{"formula": "ZnAuCuNb", "sg": "P4mm", "xc": "DFT (r2SCAN)", "interband imaginary permittivity ε″ at 3 eV": 16, "interband imaginary permittivity ε″ at 5 eV": 10}
{"formula": "Mg4Y3S8", "sg": "C2/m", "xc": "DFT (r2SCAN)", "interband imaginary permittivity ε″ at 3 eV": 0.44, "interband imaginary permittivity ε″ at 5 eV": 6.4}
{"formula": "Ni2YLa2B2N3", "sg": "I4/mmm", "xc": "DFT (r2SCAN)", "interband imaginary permittivity ε″ at 0.5 eV": 32, "interband imaginary permittivity ε″ at 0.75 eV": 13, "interband imaginary permittivity ε″ at 1 eV": 5.1, "interband imaginary permittivity ε″ at 1.25 eV": 4.1, "interband imaginary permittivity ε″ at 1.5 eV": 4.3, "interband imaginary permittivity ε″ at 2 eV": 6.7}
{"formula": "AlPdCaSr", "sg": "R3m", "xc": "r2SCAN+rVV10", "interband imaginary permittivity ε″ at 3 eV": 2.2, "interband imaginary permittivity ε″ at 5 eV": 2.9}
{"formula": "Zn17Nd2", "sg": "R-3m", "xc": "DFT (r2SCAN)", "interband imaginary permittivity ε″ at 0.5 eV": 78, "interband imaginary permittivity ε″ at 0.75 eV": 58, "interband imaginary permittivity ε″ at 1 eV": 44, "interband imaginary permittivity ε″ at 1.25 eV": 33, "interband imaginary permittivity ε″ at 1.5 eV": 30, "interband imaginary permittivity ε″ at 2 eV": 30}
{"formula": "BaMgCu2", "sg": "R-3m", "xc": "DFT (r2SCAN)", "interband imaginary permittivity ε″ at 3 eV": 6.4, "interband imaginary permittivity ε″ at 5 eV": 2.8}
{"formula": "RhNiTa2", "sg": "I4/mmm", "xc": "DFT (r2SCAN)", "interband imaginary permittivity ε″ at 3 eV": 15, "interband imaginary permittivity ε″ at 5 eV": 12}
{"formula": "Ru2AlGe", "sg": "P4/mmm", "xc": "DFT (r2SCAN)", "interband imaginary permittivity ε″ at 3 eV": 14, "interband imaginary permittivity ε″ at 5 eV": 7.3}